{"compound": "otherwise uncovered silicon (001) surface with 2×1 periodicity", "system": "reaction SiHCl2* → SiHCl* + Cl* (decomposition of an adsorbed fragment; the group's Cl moves to a surface Si atom that is bonded to its site, and its Si atom bonds to a surface Si atom that is bonded to its site) at neighbouring atoms of two dimers in one row (Si-SiHCl2 and Si-H), in-plane supercell area 2.36 nm²", "method": "HSE06-D3(BJ)//r²SCAN+rVV10", "remark": "r2SCAN+rVV10 missed its lab check on barriers; the reference surface isn't in its lowest form; the reference surface relaxed to a lower form", "activation barrier [eV]": 1.05, "reverse barrier [eV]": 1.00}
{"compound": "amorphous Al2SiO5", "system": "reaction Al-O + H2 → Al-H + H-O of one molecule with one Al-O bond, at the bond with the lowest transition state found", "method": "PBE0-D3(BJ) on r²SCAN+rVV10 geometries", "remark": "barely checked against measurements; a learned potential made the glass; probably about 0.2 eV too low, to judge by coupled cluster on molecules; the search is unsure in glasses with a metal", "activation barrier (from the molecule's lowest state beside the bond) [eV]": 0.80}
{"compound": "bare α-Al2O3(0001)", "system": "reaction WF5* → WF4* + F* (further dissociation; following WF6 → WF5* + F*; the grafted W is bonded to three O of the surface), 1.37 nm² cell", "method": "ωB97M-V//r²SCAN+rVV10", "remark": "not checked against measurements; a lower path may exist; the starting surface has a lower form", "activation barrier [eV]": 0.08, "reverse barrier [eV]": 0.49, "overall barrier (largest rise from any state to a later one) [eV]": 0.08}
{"compound": "fivefold site on the (100) surface of ScF3", "system": "ligand transfer F* + HBr → Br* + HF, which hands Br to a top Sc atom (originally bonded to 5 F), 1.62 nm² slab cell", "method": "HSE06-D3(BJ)//r²SCAN+rVV10", "remark": "r2SCAN+rVV10 missed its lab check on barriers; a higher saddle may lie on the way; a lower path may exist; the saddle covers only a later part of the step; the saddle may be that of another motion", "activation barrier (from the start of the path) [eV]": 0.71, "transition-state energy (relative to the separated reactants) [eV]": -0.27}
{"compound": "unmodified (001) face of monoclinic-phase WO3", "system": "etch step F2(g) → F (on 1 O) + F (on 1 W) (F2 breaking its F-F bond), 1.08 nm² slab cell", "method": "r²SCAN+rVV10", "remark": "not checked against measurements; a lower path may exist", "activation barrier (from the adsorbed state) [eV]": 0.11, "transition-state energy (relative to the separated reactants) [eV]": -0.21, "reverse barrier [eV]": 1.35, "overall barrier (largest rise from any state to a later one) [eV]": 0.11}
{"compound": "clean (110) face of SnO2 in the tetragonal rutile structure", "system": "etch step PF3(g) → F (on 1 Sn) + PF2 (on 1 O and 1 Sn) (PF3 breaking its P-F bond), A_cell = 1.29 nm²", "method": "RPBE//r²SCAN+rVV10", "remark": "not checked against measurements; sensitive to the slab's thickness", "activation barrier (from the adsorbed state) [eV]": 0.44, "transition-state energy (relative to the separated reactants) [eV]": 0.48, "reverse barrier [eV]": 1.26, "overall barrier (largest rise from any state to a later one) [eV]": 0.48}
{"compound": "H-terminated Ge(111) except at the reaction site", "system": "reaction CH3* + H* → CH4(g) (recombinative desorption) at two neighbouring top atoms (Ge-CH3 and Sn-H), in-plane supercell area 1.25 nm²", "method": "HSE06-D3(BJ)//r²SCAN+rVV10", "remark": "r2SCAN+rVV10 missed its lab check on barriers", "activation barrier [eV]": 2.42, "reverse barrier (from the adsorbed products) [eV]": 1.69}
{"compound": "SiC (4H polytype, (0001) surface, each top Si singly H-terminated)", "system": "etch step (*C)SiF3 + HF(g) → *CH + SiF4(g) (HF breaking the last Si-C back bond; once the site has reacted with 2 HF), A_cell = 0.98 nm²", "method": "HSE06-D3(BJ)//r²SCAN+rVV10", "remark": "r2SCAN+rVV10 missed its lab check on barriers; a higher saddle may lie on the way; on the hexagonally stacked one of this polytype's two terraces; other bonds change too; the saddle covers only a later part of the step", "activation barrier (from the adsorbed state) [eV]": 1.81, "transition-state energy (relative to the separated reactants) [eV]": 1.60}
{"compound": "hydroxylated α-cristobalite SiO2(101) with 4.9 single silanols per nm²", "system": "reaction O-Co(C5H5)* + N2H4 → O-Co(NHNH2)* + CpH (co-reactant's ligand exchange; following O-H* + CoCp2 → O-Co(C5H5)* + CpH; the grafted Co is bonded to one O and one OH of the surface), in-plane supercell area 1.63 nm²", "method": "RPBE//r²SCAN+rVV10", "remark": "r2SCAN+rVV10 missed its lab check on barriers; a lower path may exist; a spin crossing wasn't calculated; the reference surface isn't in its lowest form", "activation barrier (from the adsorbed state) [eV]": 1.43, "reverse barrier (from the adsorbed products) [eV]": 0.74}
{"compound": "bare anatase TiO2(101)", "system": "reaction Ti(NMe2)3* → Ti(NMe2)2* + NMe2* (further dissociation; following Ti(NMe2)4 → Ti(NMe2)3* + NMe2*; the grafted Ti is bonded to three O of the surface), A_cell = 1.16 nm²", "method": "r²SCAN+rVV10", "remark": "not checked against measurements", "activation barrier [eV]": 1.46, "reverse barrier [eV]": 0.35}
{"compound": "bare HfO2(-111) slab of the monoclinic polymorph", "system": "reaction SiH2(NEt2)2 → SiH2(NEt2)* + NEt2* (dissociative adsorption), in-plane supercell area 1.31 nm²", "method": "ωB97M-V//r²SCAN+rVV10", "remark": "r2SCAN+rVV10 missed its lab check on barriers; a higher saddle may lie on the way", "activation barrier (from the adsorbed state) [eV]": 0.16, "transition-state energy (relative to the separated reactants) [eV]": -1.96, "reverse barrier [eV]": 0.02, "overall barrier (largest rise from any state to a later one) [eV]": 0.16}
{"compound": "−1.5% in-plane-strained GaN(10-10) with no spectator adsorbates", "system": "reaction CH3* + H* → CH4(g) (recombinative desorption) at two bonded surface atoms (Ga-CH3 and N-H), in-plane supercell area 1.28 nm²", "method": "r²SCAN+rVV10", "remark": "this method missed its lab check on barriers", "activation barrier [eV]": 2.43, "reverse barrier (from the adsorbed products) [eV]": 1.00}
{"compound": "bare (100) surface of MgO", "system": "etch step NF3(g) → F (on 1 Mg) + NF2 (on 3 Mg and 1 O), with the surface's O-Mg and Mg-O parted (NF3 breaking its N-F bond), A_cell = 1.41 nm²", "method": "rev-vdW-DF2//r²SCAN+rVV10", "remark": "not checked against measurements", "activation barrier (from the adsorbed state) [eV]": 0.85, "transition-state energy (relative to the separated reactants) [eV]": 0.62, "reverse barrier [eV]": 1.35, "overall barrier (largest rise from any state to a later one) [eV]": 0.85}
{"compound": "unpassivated clean AlN(10-10) surface", "system": "reaction C3H8(g) → CH(CH3)2* + H* (dissociative adsorption; CH(CH3)2 goes to the Al atom and H to the N atom) at two bonded surface atoms (bare Al and bare N), in-plane supercell area 1.23 nm²", "method": "rev-vdW-DF2//r²SCAN+rVV10", "remark": "r2SCAN+rVV10 missed its lab check on barriers", "activation barrier (from the adsorbed state) [eV]": 0.84, "transition-state energy (relative to the separated reactants) [eV]": 0.34, "reverse barrier [eV]": 1.78, "overall barrier (largest rise from any state to a later one) [eV]": 0.84}
{"compound": "(0001) surface of β-Si3N4 covered with NH2 (6.0 nm⁻²) and NH (6.0 nm⁻²)", "system": "reaction Ga-N-H* + TiCl4 → Ga-N-TiCl3* + HCl (next cycle's ligand exchange; following N-H* + GaMe3 → N-GaMe2* + CH4 and then N-GaMe2* + NH3 → N-GaMe(NH2)* + CH4 and then N-GaMe(NH2)* + NH3 → N-Ga(NH2)2* + CH4; the grafted Ga is bonded to one N and one NH2 of the surface), A_cell = 1.50 nm²", "method": "rev-vdW-DF2//r²SCAN+rVV10", "remark": "r2SCAN+rVV10 missed its lab check on barriers; a higher saddle may lie on the way", "activation barrier (from the adsorbed state) [eV]": 0.89, "transition-state energy (relative to the separated reactants) [eV]": -0.95, "reverse barrier (from the adsorbed products) [eV]": 0.17}
{"compound": "Nb2O5 glass", "system": "reaction Nb-O + H2S → Nb-SH + H-O of one molecule with one Nb-O bond, at the bond giving the lowest saddle point located", "method": "PBE0-D3(BJ) on r²SCAN+rVV10 geometries", "remark": "barely checked against measurements; a learned potential made the glass; probably about 0.2 eV too low, to judge by coupled cluster on molecules; the search is unsure in glasses with a metal; the molecule may have easier ways to react; the attacked bond doesn't fully break; a higher saddle may lie on the way", "activation barrier (from the molecule's lowest state beside the bond) [eV]": 0.19}
{"compound": "otherwise clean Si0.5Ge0.5(001)-(2×1) coherently strained to Si (−2.0% strain)", "system": "reaction OH* → O* + H* (decomposition of an adsorbed fragment; the group's H moves to a surface Si atom that is two bonds from its site, and its O atom bonds to a surface Ge atom that is bonded to its site) at the two atoms of one dimer (Si-OH and Si-H), in-plane supercell area 2.36 nm²", "method": "r²SCAN+rVV10", "remark": "this method missed its lab check on barriers; one random arrangement of the alloy", "activation barrier [eV]": 1.56, "reverse barrier [eV]": 1.19}
{"compound": "bare GaP(110)", "system": "etch step (*P)2(*PF)GaF → the surface without it + GaF(g) (GaF leaving; once the site has reacted with 1 F2), 1.25 nm² cell", "method": "RPBE//r²SCAN+rVV10", "remark": "not checked against measurements; a spin crossing wasn't calculated; a structure isn't fully relaxed; it's only for a move to another site; its electronic state is in doubt; the saddle may be that of another motion", "activation barrier [eV]": 2.65, "reverse barrier (from the adsorbed products) [eV]": 1.26}
{"compound": "otherwise H-terminated C(110) diamond surface", "system": "reaction CH3* → CH2* + H* (decomposition of an adsorbed fragment; the group's H moves to a surface C atom that is bonded to its site) at two bonded surface atoms (C-CH3 and bare C), A_cell = 1.07 nm²", "method": "HSE06-D3(BJ)//r²SCAN+rVV10", "remark": "r2SCAN+rVV10 missed its lab check on barriers", "activation barrier [eV]": 1.71, "reverse barrier [eV]": 1.73}
{"compound": "bixbyite-type Y2O3(111), hydroxylated, with a bridging OH density of 3.1 nm⁻²", "system": "reaction OH* + N2H4 → NHNH2* + H2O (surface group's replacement), A_cell = 1.94 nm²", "method": "RPBE//r²SCAN+rVV10", "remark": "not checked against measurements; a higher saddle may lie on the way; the saddle covers only part of the step; the saddle may be that of another motion", "activation barrier (from the adsorbed state) [eV]": 0.93, "transition-state energy (relative to the separated reactants) [eV]": 0.38, "reverse barrier (from an intermediate) [eV]": 0.47, "overall barrier (largest rise from any state to a later one, desorption included) [eV]": 1.15}
{"compound": "otherwise clean GaSb(110)", "system": "reaction Al(CH3)2* → AlCH3* + CH3* (decomposition of an adsorbed fragment; the group's CH3 moves to a surface Ga atom that is bonded to its site, and its Al atom bonds to a surface Ga atom that is bonded to its site) at two bonded surface atoms (Ga-CH3 and Sb-Al(CH3)2), 1.58 nm² cell", "method": "r²SCAN+rVV10", "remark": "this method missed its lab check on barriers; the surface rearranged as it relaxed", "activation barrier (from the start of the path) [eV]": 0.58, "reverse barrier [eV]": 0.04}
{"compound": "CoCl2(10-14) with an extra CoCl2 formula unit", "system": "ligand transfer Cl* + Hacac → acac* + HCl, which hands acac to the added Co atom (originally bonded to 4 Cl), 1.49 nm² slab cell", "method": "rev-vdW-DF2//r²SCAN+rVV10", "remark": "r2SCAN+rVV10 missed its lab check on barriers; a higher saddle may lie on the way", "activation barrier (from the adsorbed state) [eV]": 0.83, "transition-state energy (relative to the separated reactants) [eV]": -0.47, "reverse barrier (from the adsorbed products) [eV]": 0.35, "overall barrier (largest rise from any state to a later one, desorption included) [eV]": 0.83}
{"compound": "clean Pt(111) surface", "system": "etch step CF4(g) → CF3 (on 1 Pt) + F (on 1 Pt) (CF4 breaking its C-F bond), 1.07 nm² slab cell", "method": "rev-vdW-DF2//r²SCAN+rVV10", "remark": "not checked against measurements; its electronic state is in doubt", "activation barrier (from the adsorbed state) [eV]": 2.52, "transition-state energy (relative to the separated reactants) [eV]": 2.37, "reverse barrier [eV]": 2.00, "overall barrier (largest rise from any state to a later one) [eV]": 2.52}
{"compound": "Ni(111) with a terrace Cl coverage of 1.2 nm⁻²", "system": "etch step *Ni + *Cl → NiCl(g) (the Ni is an adatom, and takes Cl from the terrace), 0.83 nm² slab cell", "method": "rev-vdW-DF2//r²SCAN+rVV10", "remark": "not checked against measurements; a higher saddle may lie on the way", "activation barrier [eV]": 0.20, "reverse barrier (from the adsorbed products) [eV]": 0.13}
{"compound": "Ge(100)-(2×1), with one H on each dimer atom", "system": "etch step (*Ge)2GeBr2 → the surface without it + GeBr2(g) (GeBr2 leaving; once the site has reacted with 1 HBr), 1.28 nm² cell", "method": "RPBE//r²SCAN+rVV10", "remark": "r2SCAN+rVV10 missed its lab check on barriers; a lower path may exist; no saddle was found", "activation barrier [eV]": 0.65}
{"compound": "Zr2Al2O7 glass", "system": "reaction Zr-O + H2 → Zr-H + H-O of one molecule with one Zr-O bond, at the bond giving the lowest saddle point located", "method": "rev-vdW-DF2 on r²SCAN+rVV10 geometries", "remark": "barely checked against measurements; a learned potential made the glass; probably about 0.2 eV too low, to judge by coupled cluster on molecules; the search is unsure in glasses with a metal", "activation barrier (from the molecule's lowest state beside the bond) [eV]": 0.39}
{"compound": "clean Nb(110) surface", "system": "etch step CF4(g) → CF (on 3 Nb) + 3 F (each on 3 Nb) (CF4 breaking its C-F bond), 1.23 nm² slab cell", "method": "RPBE//r²SCAN+rVV10", "remark": "not checked against measurements", "activation barrier (from the adsorbed state) [eV]": 1.14, "transition-state energy (relative to the separated reactants) [eV]": 1.25, "reverse barrier [eV]": 6.95, "overall barrier (largest rise from any state to a later one) [eV]": 1.25}
{"compound": "Ag(111) clean surface", "system": "reaction ZnEt2 → ZnEt* + Et* (dissociative adsorption), in-plane supercell area 1.15 nm²", "method": "rev-vdW-DF2//r²SCAN+rVV10", "remark": "r2SCAN+rVV10 missed its lab check on barriers", "activation barrier (from the adsorbed state) [eV]": 0.30, "transition-state energy (relative to the separated reactants) [eV]": -0.33, "reverse barrier [eV]": 0.11, "overall barrier (largest rise from any state to a later one) [eV]": 0.30}
{"compound": "bare InAs(110) surface", "system": "reaction ZnEt2 → ZnEt* + Et* (dissociative adsorption), in-plane supercell area 1.57 nm²", "method": "rev-vdW-DF2//r²SCAN+rVV10", "remark": "r2SCAN+rVV10 missed its lab check on barriers", "activation barrier (from the adsorbed state) [eV]": 0.37, "transition-state energy (relative to the separated reactants) [eV]": -0.32, "reverse barrier [eV]": 0.64, "overall barrier (largest rise from any state to a later one) [eV]": 0.37}
{"compound": "borosilicate glass with four B to 15 Si (modelled as Si30B8O72)", "system": "reaction Si-O + NH3 → Si-NH2 + H-O of one molecule with one Si-O bond, at the bond with the lowest transition state found", "method": "rev-vdW-DF2 on r²SCAN+rVV10 geometries", "remark": "barely checked against measurements; the glass is a bond-switching model; probably about 0.2 eV too low, to judge by coupled cluster on molecules", "activation barrier (from the molecule's lowest state beside the bond) [eV]": 0.55}
{"compound": "a-SiO_x with x = 1.75 (simulation cell: Si40O70)", "system": "reaction Si-Si + NH3 → Si-NH2 + H-Si of one molecule with one Si-Si bond, at the bond giving the lowest saddle point located", "method": "rev-vdW-DF2 on r²SCAN+rVV10 geometries", "remark": "barely checked against measurements; the glass is a bond-switching model; probably about 0.2 eV too low, to judge by coupled cluster on molecules", "activation barrier (from the molecule's lowest state beside the bond) [eV]": 1.90}
{"compound": "hydroxylated hexagonal La2O3(0001), with 10.0 OH per nm²", "system": "reaction O-AlMe2* + H2O → O-AlMe(OH)* + CH4 (co-reactant's ligand exchange; following O-H* + AlMe3 → O-AlMe2* + CH4; the grafted Al is bonded to one O and one OH of the surface), 1.20 nm² cell", "method": "RPBE//r²SCAN+rVV10", "remark": "r2SCAN+rVV10 missed its lab check on barriers; a higher saddle may lie on the way; the barrier may be largely the molecule's release from another site", "activation barrier (from the adsorbed state) [eV]": 1.20, "transition-state energy (relative to the separated reactants) [eV]": 0.82, "reverse barrier (from the adsorbed products) [eV]": 2.30}